{"compound": "TiNbSi2As2", "space_group": "P4mm", "system": "V_As^{0} (next to 4 As, 4 Nb and 1 Ti), 24-site supercell", "method": "rev-vdW-DF2", "density of states within about 0.4 eV of the Fermi level [states/eV per atom]": 0.417}
{"compound": "Zr2Si", "space_group": "P-62m", "method": "PBEsol", "density of states within about 0.4 eV of the Fermi level [states/eV per atom]": 0.790, "shear modulus (Hill average) [GPa]": 71.53, "Young's modulus (Hill average) [GPa]": 182.0, "elastic constant C11 [GPa]": 229.9, "elastic constant C12 [GPa]": 86.33, "elastic constant C13 [GPa]": 94.96}